First-principles data

| compound | functional | remark | result |
|---|---|---|---|
| loss of one H atom from adsorbed CH$_3$OH to the Ru(0001) surface, leaving CH$_2$OH* and H* | optB88-vdW//rev-vdW-DF2 | the same calculation in rev-vdW-DF2 missed its lab check | activation energy from the adsorbed reactant 0.77 eV; transition-state energy relative to the gas-phase reactant -0.01 eV |
| loss of one H atom from adsorbed MoHO$_2$F to the Mo(110) surface, leaving MoO$_2$F* and H* | rev-vdW-DF2 | this method missed its lab check | activation energy from the adsorbed reactant 0.17 eV |
| Ir(c-CH$_2$CHCHCHCHCH)* → Ir* + c-CH$_2$CHCHCHCHCH* on Ir(111) | r2SCAN+rVV10//rev-vdW-DF2 | the same calculation in rev-vdW-DF2 missed its lab check | activation energy from the adsorbed reactant 0.62 eV |
| RhH(CO)$_2$* → RhH(CO)* + CO* on Rh(111) | RPBE//rev-vdW-DF2 | - | activation energy from the adsorbed reactant 0.10 eV |
| C$_2$H$_4$* → CH$_2$CH* + H* on Al/Ni-terminated NiAl(110) | r2SCAN+rVV10//rev-vdW-DF2 | the same calculation in rev-vdW-DF2 missed its lab check | activation energy from the adsorbed reactant 0.80 eV; transition-state energy relative to the gas-phase reactant 0.15 eV |
| the reaction H2* → 2 H* on Si-terminated PtSi(011) (axes b < a < c) | RPBE//rev-vdW-DF2 | - | activation energy from the adsorbed reactant 0.50 eV; transition-state energy relative to the gas-phase reactant 0.51 eV |
| RuCl$_2$* → RuCl* + Cl* step on ruthenium/silicon-terminated CsCl-type RuSi(110) | optB88-vdW//rev-vdW-DF2 | the same calculation in rev-vdW-DF2 missed its lab check | activation energy from the adsorbed reactant 0.89 eV |
| the reaction CCHC* → CCC* + H* on Si-terminated TiSi(210) (axes b < c < a) | rev-vdW-DF2 | this method missed its lab check | activation energy from the adsorbed reactant 1.59 eV |